{"compound": "CaAlSiN3", "space_group": "P21", "experiment": "CaAlSiN3 (orthorhombic, Cmc21): band gap 4.91 eV", "method": "HSEsol", "calculated lowest direct bandgap [eV]": 4.715, "directionally averaged hole effective mass (harmonic mean) [m₀]": 1.668, "Hill shear modulus [GPa]": 102.0, "VRH Young's modulus [GPa]": 259.4, "polycrystalline Poisson's ratio ν (Hill average)": 0.271, "polycrystalline longitudinal sound velocity [km/s]": 9.919}